Computed values

Q: What does r2SCAN+rVV10 give for the band of the torsion of OH bonded to Mo (one mode per cell) at the reacting site before the step O-MoCl3(OH)* + H2O → O-MoCl2(OH)2* + HCl (earlier: MoCl5 binds at O-H and loses Cl as HCl, then H2O replaces the grafted group's Cl with OH, releasing HCl) on (101) surface of α-cristobalite SiO2 with 4.9 Q³ silanols/nm² (1.6 nm² cell) (remark: not checked against measurements; less sure, as it couples to atoms that were held)?
A: The IR intensity per cell with the field normal to the surface is 53 km/mol.

Task: estimate the PBEsol result for the band of the O-H stretch of weakly hydrogen-bonded OH bonded to Ga and W (one mode per cell) at the reacting site before the step O-H* + O-WF5* → (O)2WF4* + HF (earlier: WF6 binds at O-H and loses F as HF) on a-InGaZnO4 terminated by OH at an areal density of 6.9 nm⁻² (1.2 nm² cell) (remark: not checked against measurements; one small patch, and a learned potential made the glass).
Answer: IR intensity per cell with the field normal to the surface 19 km/mol

Task: estimate the r2SCAN+rVV10 result for the band of the Mo-O stretch of O bonded to Mo and Ru (one mode per cell) at the reacting site after the step MoO2Cl2 → MoO2Cl* + Cl* on (2×2)-O/Ru(0001), 0.25 ML in hcp hollow sites (1.0 nm² cell) (remark: not checked against measurements; the product may have lower forms).
Answer: IR intensity per cell with the field normal to the surface 1.4 km/mol

Task: estimate the rev-vdW-DF2 result for the band of the torsion of CH3 bonded to Si (mixed with the skeletal bend at OH bonded to two Al; 3 modes per cell) at the reacting site before the step O-SiMe3* + ZnEt2 → O-ZnEt* + SiMe3Et (earlier: SiMe3(NMe2) binds at O-H and loses NMe2 as HNMe2) on hydroxylated α-Al2O3(0001), with 15.3 bridging OH per nm² (1.4 nm² cell) (remark: not checked against measurements; less sure, as it couples to atoms that were held).
Answer: IR intensity per cell with the field normal to the surface 7.8 km/mol

Q: What does r2SCAN+rVV10 give for the band of the umbrella of CH3 bonded to Si (3 modes per cell) at the reacting site after the step SiMe3(NMe2) → SiMe3* + NMe2* on pristine Al(111) slab (1.1 nm² cell) (remark: not checked against measurements; the product may have lower forms)?
A: The IR intensity per cell with the field normal to the surface is 1.1 km/mol.

Task: estimate the rev-vdW-DF2 result for the band of the C-F stretch of CF bonded to C and two F (one mode per cell) at the reacting site after the step OH* + CF3COOH → O2CCF3* + H2O on hydroxylated monoclinic HfO2(-111), with 2.3 terminal OH and 2.3 bridging OH per nm² (1.3 nm² cell) (remark: not checked against measurements; the product may have lower forms).
Answer: IR intensity per cell with the field normal to the surface 36 km/mol

Task: estimate the r2SCAN+rVV10 result for the band of the bend of CH bonded to two C and two Mo (mixed with the C-C stretch of CH bonded to two C and two Mo; C-C stretch of CH bonded to two C and Mo; the 2nd highest in wavenumber of 7 such; one mode per cell) at the reacting site before the step C5H5* + H* → CpH (earlier: CpH dissociates at a bond to H) on pristine Mo(110) slab (1.1 nm² cell) (remark: not checked against measurements).
Answer: IR intensity per cell with the field normal to the surface 0.0 km/mol

Task: estimate the PBEsol result for the band of the Si-H stretch of SiH bonded to three Si (the lower in wavenumber of 2 such; one mode per cell) at the reacting site after the step Si-H* + Mo(NtBu)2(NMe2)2 → Si-Mo(NtBu)2(NMe2)* + HNMe2 on H-saturated Si(100)-2×1 (two H per dimer, one on each Si) (1.2 nm² cell) (remark: not checked against measurements; the product may have lower forms; rough, from few k-points).
Answer: I_IR per cell (in-plane, x + y) 26 km/mol

Task: estimate the rev-vdW-DF2 result for the band of the torsion of CH3 bonded to N (mixed with the skeletal bend at Hf bonded to three N and O; 3 modes per cell) at the reacting site after the step O-H* + Hf(NMe2)4 → O-Hf(NMe2)3* + HNMe2 on β-Si3N4(0001) surface terminated with 6.0 OH and 6.0 NH per nm² (1.5 nm² cell) (remark: not checked against measurements; the product may have lower forms; less sure, as it couples to atoms that were held).
Answer: IR intensity per cell with the field normal to the surface 28 km/mol

Task: estimate the r2SCAN+rVV10 result for the band of the rock of CH3 bonded to C (mixed with the twist of CH2 bonded to C and Zn; twist of CH2 bonded to C and Rh; the highest in wavenumber of 4 such; 2 modes per cell) at the reacting site after the step ZnEt2 → ZnEt* + Et* on bare Rh(111) (1.0 nm² cell) (remark: not checked against measurements; the product may have lower forms).
Answer: IR intensity per cell with the field normal to the surface 0.0 km/mol

Q: What does rev-vdW-DF2 give for the band of the Ge-Si stretch of SiH bonded to two Cl and Ge (one mode per cell) at the reacting site after the step SiH2Cl2(g) → SiHCl2* + H* (at two bonded surface atoms (bare Ge and bare Ge)) on otherwise H-covered Ge(110) (1.4 nm² cell) (remark: not checked against measurements; the product may have lower forms)?
A: The IR intensity per cell with the field normal to the surface is 0.3 km/mol.

Q: What does rev-vdW-DF2 give for the band of the bend of OH bonded to Hf and two La (the 4th highest in wavenumber of 4 such; one mode per cell) at the reacting site before the step O-HfCl3* + H2O → O-HfCl2(OH)* + HCl (earlier: HfCl4 binds at O-H and loses Cl as HCl) on hydroxylated hexagonal La2O3(0001), with 10.0 OH per nm² (1.2 nm² cell) (remark: not checked against measurements; one of several forms of this termination; less sure, as it couples to atoms that were held)?
A: The IR intensity per cell with the field normal to the surface is 3.9 km/mol.

Task: estimate the PBEsol result for the band of the bend of GaH bonded to three N (mixed with the antisymmetric Ga-N stretch of NH bonded to three Ga; skeletal bend at NH bonded to three Ga; one mode per cell) at the reacting site before the step H* + H* → H2(g) (at two bonded surface atoms (Ga-H and N-H)) on otherwise clean GaN(10-10) (1.3 nm² cell) (remark: not checked against measurements; rough, from few k-points).
Answer: I_IR per cell (in-plane, x + y) 8.6 km/mol

Q: What does PBEsol give for the band of the bend of OH bonded to two Zr (the highest in wavenumber of 4 such; one mode per cell) at the reacting site after the step O-H* + MoO2Cl2 → O-MoO2Cl* + HCl on (001) facet of monoclinic ZrO2 hydroxylated to 7.5 bridging OH sites per nm² (1.1 nm² cell) (remark: not checked against measurements; the product may have lower forms)?
A: The IR intensity per cell with the field normal to the surface is 0.3 km/mol.